N_O defect near the interface between amorphous Al$_2$O$_3$ and the amorphous InGaZn$_4$O$_7$ beneath it, distance to interface 1 = 1.0 Å, in a-InGaZn$_4$O$_7$, nearest neighbors 1 × Al, 2 × Ga, 1 × Zn / r2SCAN meta-GGA (remark: one site in one model; a metastable level in HSE06; the glass itself may hold the carrier; a nearby site is lower; a lower state of another sort isn't counted; includes a wider rearrangement of the stack; not converged with the cell's size; an unsure charge correction; the same calculation in HSE06 missed its lab check) / Fermi level above the amorphous InGaZn$_4$O$_7$ VBM at which charge states +5 and +4 have equal formation energy 0.45 eV
N_O defect near the interface between amorphous HfO$_2$ and the amorphous InGaZn$_4$O$_7$ beneath it, distance to interface 2 = 1.9 Å, in a-InGaZn$_4$O$_7$, nearest neighbors 1 × Ga, 1 × In, 2 × Zn / HSE06 hybrid DFT (remark: one site in one model; a metastable level; the glass itself may hold the carrier; a nearby site is lower; a lower state of another sort isn't counted; includes a wider rearrangement of the stack; not converged with the cell's size; this method missed its lab check) / Fermi level above the amorphous InGaZn$_4$O$_7$ VBM at which charge states +5 and +4 have equal formation energy 2.15 eV / energy from the +5/+4 transition level up to the amorphous InGaZn$_4$O$_7$ CBM 0.32 eV / Fermi level above the amorphous HfO$_2$ VBM at which charge states +5 and +4 have equal formation energy 2.17 eV / energy from the +5/+4 transition level up to the amorphous HfO$_2$ CBM 3.38 eV / Fermi level above the amorphous InGaZn$_4$O$_7$ VBM at which charge states +4 and +3 have equal formation energy 1.84 eV / energy from the +4/+3 transition level up to the amorphous InGaZn$_4$O$_7$ CBM 0.63 eV